Task: estimate the DFT-r2SCAN result for the (010) surface of La<sub>2</sub>Co<sub>2</sub>Ge<sub>2</sub>N (C2/m) (thickness t = 5.9 Å).
Answer: density of states within about 0.2 eV of the Fermi level 0.849 states/eV per atom

Task: estimate the DFT-r2SCAN result for LaAuAgGe<sub>2</sub> (I-4m2).
Answer: density of states within about 0.2 eV of the Fermi level 0.262 states/eV per atom

Task: estimate the rVV10 result for a 2D sheet of Zr<sub>2</sub>VTe<sub>6</sub> (C2/m) (2L).
Answer: density of states within about 0.2 eV of the Fermi level 0.607 states/eV per atom, spin polarisation near the Fermi level 66.09 % and largest spin moment on one atom 1.601 μB

Task: estimate the HISS result for the (101̄0) facet of LaScCu₄ (P6/mmm) (7.3 Å film).
Answer: density of states within about 0.2 eV of the Fermi level 0.572 states/eV per atom